Y-Pt-Al compound YPt2Al (Pnma, no. 62) by r2SCAN meta-GGA -> formation enthalpy -1.2 eV per atom
nickel oxide Ni2O3 (R-3, no. 148) by HSE06 hybrid DFT -> magnetization M 0.0 μB/atom
FeAlN2F6 (Ima2) by r2SCAN+U -> formation enthalpy -2.6 eV per atom
palladium indium silicide Pd6In2Si (P-62m, no. 189) by r2SCAN meta-GGA -> ρ 10.31 g/cm³, formation energy ΔE_cp relative to the most competing phases 18 meV atom⁻¹, atomization energy per atom 4.38 eV per atom, DOS at E_F 0.36 per eV per atom
sodium ruthenium oxide NaRuO3 (Pnna, no. 52) by r2SCAN meta-GGA -> formation energy ΔE_cp relative to the most competing phases 12 meV atom⁻¹
potassium niobium oxide KNb4O6 (P4/mmm, no. 123) by r2SCAN meta-GGA -> rigidity modulus 107 GPa, elastic modulus (E) 273 GPa
yttrium platinum silicide Y2PtSi3 (P6/mmm, no. 191) by r2SCAN meta-GGA -> average volume per atom 20 Å3/atom
β-Na2S2 (P6_3/mmc, no. 194) by r2SCAN meta-GGA -> ρ 2.08 g/cm³, formation energy ΔE_cp relative to the most competing phases -16 meV atom⁻¹, atomization energy per atom 3.02 eV per atom; vs measured: density 2.05 g/cm³ (β, Li2O2 type)